DFT results

According to PBE, a sheet of NiO has an electronic DOS in a window of about ±0.4 eV centered on the Fermi energy of 0.840 states/eV per atom, a spin polarisation near the Fermi level of -49.49 %, a max. Γ phonon freq. (computed cell) of 552.2 1/cm and a highest spin moment of any atom of 0.972 μ_B.
According to WC, Mo₃Nb₂HfN₆ (P3m1, no. 156) has an electronic DOS in a window of about ±0.4 eV centered on the Fermi energy of 0.391 states/eV per atom.
At the PBE+D3(BJ) level, Al3Ga3N4Sb2 (Amm2) (remark: doubtful) shows an electronic DOS in a window of about ±0.4 eV centered on the Fermi energy of 0.262 states/eV per atom.
According to PBE, TaVN2 (P-6) has an electronic DOS in a window of about ±0.4 eV centered on the Fermi energy of 0.246 states/eV per atom.
According to PBEsol, Ni₂FeMn (Pmmm, no. 47) (strained +2.25% in shear between [001] and [010]) has an electronic DOS in a window of about ±0.4 eV centered on the Fermi energy of 0.964 states/eV per atom, a highest spin moment of any atom of 2.842 μ_B, an elastic strain energy of 2.682 meV per atom and a shear stress τ of 3.514 GPa.
According to r2SCAN, WMoAl10 (P312) (-0.75% uniaxial strain along [1-100]) has an electronic DOS in a window of about ±0.4 eV centered on the Fermi energy of 0.167 states/eV per atom, an elastic strain energy of 0.684 meV per atom and a stress along the uniaxial loading direction (positive for tension) of -1.946 GPa.
According to PBE, Cd₃Hg₃STe₅ (Pmmm, no. 47) (at the lattice parameters of Pb₃Cd₃STe₅) (remark: doubtful) has an electronic DOS in a window of about ±0.4 eV centered on the Fermi energy of 0.453 states/eV per atom.
According to PBE, Mo₃Ti₃C₂N₄ (P-3m1, no. 164) (strained +1.2% in shear between [11-20] and [1-100]) has an electronic DOS in a window of about ±0.4 eV centered on the Fermi energy of 0.459 states/eV per atom.
According to WC, Ti₂GeSi₃ (C222, no. 21) (strained +5.4% in shear between [010] and [001]) has an electronic DOS in a window of about ±0.4 eV centered on the Fermi energy of 0.370 states/eV per atom.
According to r2SCAN, AlB5P6 (Amm2) (at 2 GPa) has an electronic DOS in a window of about ±0.4 eV centered on the Fermi energy of 0.065 states/eV per atom.
At the LAK level, Ru₂Sc₂GeSi (Pmn2₁, no. 31) (at the lattice parameters of Y₂Ru₂GeSi) shows an electronic DOS in a window of about ±0.4 eV centered on the Fermi energy of 0.679 states/eV per atom.
According to PBEsol, La2Ni8GaCu (P-6m2) (remark: doubtful) has an electronic DOS in a window of about ±0.4 eV centered on the Fermi energy of 0.791 states/eV per atom.
At the PBE level, Ti₃HfGe₂Si₆ (P2, no. 3) (+1.5% equibiaxial strain in (001)) shows an electronic DOS in a window of about ±0.4 eV centered on the Fermi energy of 0.369 states/eV per atom, an elastic strain energy of 5.518 meV per atom and a half-trace of the in-plane stress tensor (compression negative) of 3.959 GPa.
According to PBEsol, SnHgAu₂ (P-6m2, no. 187) (pressure: 0.5 GPa) has an electronic DOS in a window of about ±0.4 eV centered on the Fermi energy of 0.349 states/eV per atom.
At the PBE level, NiIr (R-3m, no. 166) shows an electronic DOS in a window of about ±0.4 eV centered on the Fermi energy of 1.639 states/eV per atom.
According to PBE+D3(BJ), Hf3V2Se8Te2 (P3m1) (+1.5% uniaxial strain along [1-100], other dimensions held) has an electronic DOS in a window of about ±0.4 eV centered on the Fermi energy of 0.483 states/eV per atom, a spin polarisation near the Fermi level of 57.00 %, a highest spin moment of any atom of 1.362 μ_B, an elastic strain energy of 1.497 meV per atom and a stress along the uniaxial loading direction (positive for tension) of 1.413 GPa.
At the r2SCAN level, NiCoMo₂P₂ (P-62m, no. 189) (pressure: 6 GPa) shows an electronic DOS in a window of about ±0.4 eV centered on the Fermi energy of 0.547 states/eV per atom.
At the LDA level, V2TaNbS8 (C2/m) shows an electronic DOS in a window of about ±0.4 eV centered on the Fermi energy of 0.673 states/eV per atom.
According to AM05, Mo₈N₅ (P-4m2, no. 115) has an electronic DOS in a window of about ±0.4 eV centered on the Fermi energy of 0.608 states/eV per atom.
According to PBE, In₂Fe (Fmmm, no. 69) has an electronic DOS in a window of about ±0.4 eV centered on the Fermi energy of 0.731 states/eV per atom and a highest spin moment of any atom of 2.159 μ_B.
According to PBE, In₉NiCoK (P-6m2, no. 187) (+2.4% biaxial strain parallel to (10-10), zero out-of-plane strain) (remark: doubtful: the k-mesh, or the interpolation on it, may be too coarse) has an electronic DOS in a window of about ±0.4 eV centered on the Fermi energy of 0.360 states/eV per atom.
According to PBEsol, NbCo (Pm-3m) (+1% uniaxial strain along [111], other dimensions held) has an electronic DOS in a window of about ±0.4 eV centered on the Fermi energy of 1.140 states/eV per atom, a highest spin moment of any atom of 1.146 μ_B, an elastic strain energy of 0.776 meV per atom and a stress along the uniaxial loading direction (positive for tension) of 2.740 GPa.
At the PBE+D3(BJ) level, PtS₂ (platinum disulfide) (Pa-3, no. 205) shows an electronic DOS in a window of about ±0.4 eV centered on the Fermi energy of 0.643 states/eV per atom, a modulus of rigidity (Hill average) of 47.73 GPa, a Hill Young's modulus E_H of 129.3 GPa and an energy relative to the P63mc phase of 202.9 meV per atom.
According to PBEsol, Al₂Ti₃V₃C₄ (P3m1, no. 156) has an electronic DOS in a window of about ±0.4 eV centered on the Fermi energy of 0.444 states/eV per atom.
At the vdW-DF-cx level, Ti₆ZrN₇ (C2/m, no. 12) shows an electronic DOS in a window of about ±0.4 eV centered on the Fermi energy of 0.418 states/eV per atom.
According to r2SCAN, Zr₂WTa₄C₇ (Cm, no. 8) has an electronic DOS in a window of about ±0.4 eV centered on the Fermi energy of 0.267 states/eV per atom.
At the LDA level, CuO (P63/mmc) (+2% biaxial strain in the (0001) plane) (remark: doubtful: it relaxed to a cell whose proportions differ from the given one's by over 8%) shows an electronic DOS in a window of about ±0.4 eV centered on the Fermi energy of 1.009 states/eV per atom, an elastic strain energy of 12.51 meV per atom and a half-trace of the in-plane stress tensor (compression negative) of 8.312 GPa.
At the r2SCAN+rVV10 level, Mn₂HfSr₃O₉ (P4mm, no. 99) (-2.25% biaxial strain parallel to (001), zero out-of-plane strain) shows an electronic DOS in a window of about ±0.4 eV centered on the Fermi energy of 0.244 states/eV per atom and a highest spin moment of any atom of 2.717 μ_B.
According to r2SCAN, Al₃CoIr₂ (C2/m, no. 12) (+1.2% [010] uniaxial strain) (remark: doubtful) has an electronic DOS in a window of about ±0.4 eV centered on the Fermi energy of 0.271 states/eV per atom and a spin polarisation near the Fermi level of 45.41 %.
At the SCAN level, HgInO (Cmme, no. 67) (pressure: 9 GPa) shows an electronic DOS in a window of about ±0.4 eV centered on the Fermi energy of 0.316 states/eV per atom.
At the PW91 level, Sr3FeN3 (P63/m) (remark: not the ground state) shows an electronic DOS in a window of about ±0.4 eV centered on the Fermi energy of 0.298 states/eV per atom, a spin polarisation near the Fermi level of 5.19 % and a highest spin moment of any atom of 1.496 μ_B.
At the PBE level, MnFe2Pt4Ni5 (Pmm2) (+2% biaxial strain in the (100) plane) shows an electronic DOS in a window of about ±0.4 eV centered on the Fermi energy of 0.895 states/eV per atom, a spin polarisation near the Fermi level of -28.77 % and a highest spin moment of any atom of 3.426 μ_B.